PET-OMat-S (machine-learned potential) predicts that Lu<sub>2</sub>N [No. 141] has a volume per atom of 19.0 Å³/atom.

GGA-PBEsol gives RbNaBr<sub>2</sub> [No. 166] a volume per atom of 32.6 Å³/atom.